Computed values

compound, case, functional, remark, result
isolated Rh adatom on Rh(111) with 0.25 ML Cl, -, DFT-PBEsol, the added element's arrangement is assumed, shortest distance to an Cl atom at the most stable adsorption site 2.27 Å; height above the topmost atom of the clean surface at the most stable adsorption site 0.23 Å; net atomic charge from Bader analysis at the most stable site 0.28 e; adatom spin moment magnitude (Hirshfeld) at the preferred adsorption site 0.00 μB
aqueous cleavage of the Si-O bond of Si(OH)2(O⁻)-OSiH3 (a cluster model of SiO2 in an alkali) by HF2⁻, "1 M etchant, 3 more waters treated explicitly, associative channel", LC-ωPBE-D3(BJ)/SMD//B3LYP-D4, this method missed its lab check; continuum solvation is poor at so high a charge, "reactant-complex free energy at 25 °C, referenced to the free reactants -31.1 kJ/mol; relative Gibbs energy of TS1 (Si-F formation, 25 °C, separated reactants taken as zero) 10.3 kJ/mol; Gibbs free energy of the intermediate (adduct) relative to the separated reactants at 25 °C -7.0 kJ/mol; Gibbs free energy of TS2 (Si–O bond cleavage) relative to the separated reactants at 25 °C 33.4 kJ/mol; Gibbs energy ΔG of the post-reactive complex relative to the reactants at infinite separation (25 °C) -10.4 kJ/mol"